DFT results

grain-boundary Zn in bcc Mo, S3 (112)[1-10] symmetric tilt boundary (most stable site, one solute atom per 0.73 nm²) was studied in r2SCAN, where its shortest Zn-Mo distance from the solute equals 2.69 Å, its Bader charge of the Zn solute equals -0.20 e and its Voronoi volume of the Zn solute equals 15.9 Å³.